## In8Te4Se3S, sheet
PBE0@PBE results
calculated smallest direct gap: 2.442 eV